Task: estimate the PBE+rVV10L+U result for the (10-10) face of ε-OTi (film thickness 15.6 Å).
Answer: D(E) averaged from about 0.2 eV below to about 0.2 eV above EF 0.262 states/eV per atom

Task: estimate the DFT (LDA) result for the (100) surface of RbGaF4 (I-4m2) (7.4 Å film).
Answer: electron affinity χ 3.99 eV

Q: What does DFT-PBEsol give for a B-on-N substitution in rocksalt NZr (No. 225) (substituted fraction x = 1/16)?
A: The D(E) averaged from about 0.4 eV below to about 0.4 eV above EF is 0.316 states/eV per atom.

Q: What does rVV10 give for a (100) film of GeNi (around 8 Å in thickness)?
A: The D(E) averaged from about 0.2 eV below to about 0.2 eV above EF is 0.556 states/eV per atom.

Q: What does LDA (VWN) give for a sheet of 1T-NbS2 (P-3m1) (5 layers)?
A: The D(E) averaged from about 0.2 eV below to about 0.2 eV above EF is 0.561 states/eV per atom.

Q: What does DFT-PBEsol give for BaS3Ta (No. 194)?
A: The formation enthalpy is -1.55 eV/atom.

Task: estimate the DFT-PBEsol result for a Cd-on-Ag substitution in AgNO3 (No. 161) (with 12.5% cadmium) (remark: doubtful: the moment doesn't fit the electron count, so bands are partly filled on this k-mesh).
Answer: computed largest spacing between adjacent energy levels near the Fermi level 1.293 eV and computed energy separation between the highest filled and lowest empty states 0.000 eV

Task: estimate the DFT-PBEsol result for a neutral N vacancy (next to 6 W) in TaW2Mo2N5 (P-6m2) (40-atom cell).
Answer: D(E) averaged from about 0.4 eV below to about 0.4 eV above EF 0.441 states/eV per atom